Simulation summary

compound, case, theory, remark, E_B(Ti 2p3/2) − E_B(substrate Ti 2p3/2) [eV], Ti 2p3/2 BE shift from the substrate line (initial-state part only) [eV], final-state contribution to the Ti 2p3/2 core-level shift relative to the substrate peak [eV]
pristine TiN(100), "surface Ti atom (bonded to 5 N, and to O of the adsorbate; 0.2 Å above the adsorbate-free surface's top heavy atom) beside intact adsorbed acetone, coverage 0.86 per nm²", r2SCAN ΔSCF on r2SCAN+rVV10 geometries, "its lab check passed, but had no case like this", 0.79, 0.62, 0.17